Calculated properties

Crystal; Space group; Method; High-frequency dielectric constant ε∞; Lowest optical phonon frequency ω_opt(Γ) [1/cm]; Maximum phonon frequency ω_max at Γ (with NAC) [1/cm]; Mean infrared-active phonon frequency [1/cm]
delafossite silver indium oxide; R-3m, rhombohedral; r2SCAN; 5.08; 81; 641; 389